{"compound": "ordered Cd0.25Hg0.75Te0.25Se0.75", "space_group": "No. 8", "method": "MS2", "remark": "doubtful: it includes the strain energy of another functional's geometry", "energy of mixing from CdHg3Se4 and CdHg3Te4 in the I-42m structure [meV/atom]": 4.693}